Calculations on magnesium aluminium oxide [R3m, no. 160] with r²SCAN yield a ratio of bulk to shear moduli (K/G) of 1.81, a longitudinal wave speed c_L of 9.83 km/s, a transverse wave speed c_T of 5.54 km/s, an average elastic wave velocity v_m of 6.16 km/s, a Θ_D of 869 K and a κ_min of 2.6 W m⁻¹ K⁻¹. As measured, MgAl2O4 (Fd-3m) has a Debye temperature of 863 K (298 K, from elastic constants). As measured, MgAl2O4 (spinel, Fd-3m) has a longitudinal speed of sound of 9.776 km/s (single crystal, 298 K, Hill average from single-crystal elastic constants, ultrasonic pulse) and a transverse speed of sound of 5.68 km/s (mean value for mineral).